Simulation summary

When monoclinic Pt<sub>2</sub>Pd<sub>2</sub>GeSi<sub>3</sub> [No. 6] (under biaxial strain of -1% in the (001) plane) is calculated with DFT-PBE, the volume is 15 Å³/atom.